{"compound": "bare Mo(110)", "system": "ordered monolayer of the carboxylic acid C7H6O2 (R-COOH → RCOO* + ½ H2, R = phenyl), 3.58 molecules per nm², 1 per cell", "method": "rev-vdW-DF2", "remark": "this kind of calculation missed its lab check; such changes were mostly too negative; a carboxylate has bent over, and binds through its carbon too", "change in work function on coating [eV]": -0.80}
{"compound": "(0001) face of bare ruthenium", "system": "ordered monolayer of the sulfonic acid C18H38O3S (R-SO3H → RSO3* + ½ H2, R = octadecyl), 1-molecule cell, 3.17 molecules/nm²", "method": "rev-vdW-DF2", "remark": "this kind of calculation missed its lab check; such changes were mostly too negative", "change in work function on coating [eV]": -2.47}